DFT results

[PET-OMAD-S (machine-learned potential)] GePbSiSn in Pm, m/n superlattice, m = 2, n = 2: E_f = 0.23 eV atom⁻¹
[PET-MAD-S 1.6 (machine-learned potential)] Mg3SSe5Zn3 in Cm, m/n superlattice, m = 1, n = 1: E_f = -1.17 eV atom⁻¹
[AM05] CMoNTi2W in Imm2, m/n superlattice, m = 1, n = 1 (remark: doubtful: it includes the strain energy of another functional's geometry): E_f = -0.64 eV atom⁻¹
[DFT (PBEsol)] Y3GaC in Pm-3m: E_f = -0.52 eV atom⁻¹
[r²SCAN+D3(BJ)] ordered PtGe0.5Si0.5 in Pmn2_1 (remark: doubtful: it includes the strain energy of another functional's geometry): E_f = -0.59 eV atom⁻¹
[PET-OMat-S (machine-learned potential)] Bi3Th in Pm-3m: E_f = -0.30 eV atom⁻¹
[PET-OMat-S (machine-learned potential)] ordered CaMgAsI0.5Br0.5 in Pmm2, m/n superlattice, m = 2, n = 2: E_f = -1.00 eV atom⁻¹
[PBE+D2] NbS2 (niobium disulfide), 2D form (remark: doubtful: it includes the strain energy of another functional's geometry): E_f = -1.00 eV atom⁻¹
[LAK] KTlOSe in Pmm2 (remark: doubtful: it includes the strain energy of another functional's geometry): E_f = -0.80 eV atom⁻¹
[DFT (LDA)] TiSiGe2 in P-4m2, 3 + 3 superlattice (remark: doubtful: it includes the strain energy of another functional's geometry): E_f = 0.31 eV atom⁻¹
[PET-OMAD-S (machine-learned potential)] CsPSn in P6_3mc: E_f = -0.36 eV atom⁻¹
[PET-OMat-S+D3(BJ) (machine-learned potential)] SnTe2Zn, 2D form: E_f = -0.11 eV atom⁻¹